{"compound": "Al2NP", "space_group": "R3m", "system": "(11-20) facet, 5.2-Å-thick slab", "method": "LAK", "calculated minimum direct band gap [eV]": 1.379}
{"compound": "HPN2", "space_group": "P212121", "method": "WC", "calculated minimum direct band gap [eV]": 4.753}